r2SCAN gives a (110)-oriented surface of Cr-Rh compound CrRh in P4/mmm, no. 123 (thickness t = 11.1 Å) a net spin moment of 1.6 μB/atom.